DFT results

Q: What does DD-PBE0 on HSE06 geometries give for the Mn_Sn defect in rutile SnO₂ in P4₂/mnm, #136 (charge -1, spin 2, about C2h symmetry, nucleus: Sn with 6 O at 2.06 to 2.10 Å, 3.66 Å from the atom with the most spin, mean of 2 alike) (remark: the isotropic part lacks core polarization)?
A: The isotropic ¹¹⁹Sn hyperfine coupling constant A_iso is -19.2 MHz and the anisotropic ¹¹⁹Sn hyperfine coupling constant b (A∥ = a + 2b) is -0.79 MHz.